DFT results

When the protonolysis reaction RuCl3I(g) + HI(g) → RuCl2I2(g) + HCl(g) is calculated with ωB97X-D3(BJ) (remark: a ground state's spin is unsure), the length of the newly formed Ru–I bond in the first product is 2.46 Å, the Mayer bond index for the Ru-I bond formed in the first product is 1.24 and the Hirshfeld charge q(Ru) in the first product is 0.36 e.